When a C atom (in C10H18HfNO; bonded to H, 2 C and Hf; one of 5 alike) of the adsorbed product of the step O-Hf(C5H5)(NMe2)2* + iPrOH → O-Hf(C5H5)(NMe2)(OiPr)* + HNMe2 (earlier: HfCp(NMe2)3 binds at O-H and loses NMe2 as HNMe2) on α-cristobalite SiO$_2$(101) slab with single (Q3) silanols at a coverage of 4.9 nm⁻² (adsorption density 0.61 nm⁻²) is calculated with HSE06 ΔSCF on r2SCAN+rVV10 geometries (remark: its lab check passed, but had no case like this; the product may have lower forms), the C 1s binding energy (referenced to the vacuum level of the adsorbate-free surface, calibrated to one measured line) is 290.32 eV.